Computed values

compound  symmetry  functional  result
Ba3MgAu3  No. 12  r2SCAN meta-GGA  resistivity–mean free path product along the worst axis 33.2 ×10⁻¹⁶ Ω m²
MgV5O12  P1  r²SCAN+U shifted to the HSE06 gap  computed blueshift of the absorption onset from the bandgap 0.03 eV; absorption threshold for vertical transitions at α = 10 μm⁻¹ 2.36 eV; α at 589 nm (direct transitions only) 1.4 per μm; ideal solar cell efficiency for a 0.5 μm thick absorber with direct absorption only 20.1 %